1. Ta(NtBu)(NEt2)3 adsorbed on β-Si3N4(0001) with 6.0 F and 6.0 NH per nm², adsorbed without dissociation, 0.67/nm²: HSE06-D3//r2SCAN+rVV10 (remark: not checked against measurements) adsorption energy (negative if bound) -1.00 eV
2. adsorbed SiH2Cl2 on Si/Ti-terminated Ti5Si3(0001): RPBE//rev-vdW-DF2 (remark: the same calculation in rev-vdW-DF2 missed its lab check; its magnetic state may differ from rev-vdW-DF2's; the program warned about an electronic state; some starts fell apart, so it may be short-lived) adsorption energy (negative if bound) -1.68 eV, formation energy (against HCl(g), SiH4(g) and H2(g)) -3.10 eV
3. octafluorocyclobutane adsorbed on Si(111), with one H on each top Si atom, adsorbed without dissociation, 0.87/nm²: r2SCAN+rVV10 (remark: not checked against measurements) adsorption energy (negative if bound) -0.23 eV
4. OH on unpassivated, bare Al(111), adsorbed without dissociation, 0.91/nm²: vdW-DF2 (remark: the same calculation in r2SCAN+rVV10 missed its lab check; may include a relaxation of the slab itself) adsorption energy (negative if bound) -3.83 eV